Calculations on Ga2BPAs2 (space group Imm2) (+3% biaxial strain in the (001) plane) with PBEsol yield a strain energy per atom of 15.05 meV/atom and an average of the two in-plane principal stresses (tension taken as positive) of 4.372 GPa.
Calculations on Al5PtNiCo2Ru (space group Amm2) with SOGGA yield a DOS near EF (about ±0.2 eV) of 0.450 states/eV per atom.
With vdW-DF2, we obtain for VTaHf2S8 (space group P3m1) a DOS near EF (about ±0.4 eV) of 0.412 states/eV per atom, an electron spin polarization in an energy window around EF of 52.08 % and a largest atomic spin magnetic moment of 1.224 Bohr magnetons.
With optB88-vdW, we obtain for CuY (space group Cmcm) a DOS near EF (about ±0.2 eV) of 0.859 states/eV per atom and a ⟨vF⟩ of 3.126 10⁵ m/s.
With PBEsol, we obtain for MgAs2O6 (space group P-31m) a c33 of 184.0 GPa, a c44 of 57.91 GPa, a Poisson's ratio (Hill) of 0.258, an aggregate compressional wave velocity VP of 7.176 km/s, a polycrystalline transverse sound velocity of 4.099 km/s and a Debye temperature ΘD from the average sound velocity of 627.5 K.
With r2SCAN+D3(BJ), we obtain for C28H14O6 (space group P2_1/c) (at 8 GPa) an a-axis lattice constant of 6.175 Å, a b of 7.274 Å, a c-axis lattice parameter of 16.61 Å, a mass density of 2.026 g/cc, a ⟨dNN⟩ of 1.174 Å and a shortest center-to-vertex distance in the C coordination polyhedron of 1.071 Å.
Calculations on Rh2SrBaO6 (space group P3m1) (ε_biax = +3.6% in the (0001) plane, all other strains zero) with PET-OMat-S (machine-learned potential) yield a strain energy per atom of 14.61 meV/atom and an average of the two in-plane principal stresses (tension taken as positive) of 3.941 GPa.
Calculations on NbTa2N3 (space group P-6) with PET-OMat-S (machine-learned potential) yield a ΔHf of -1.1 eV per atom.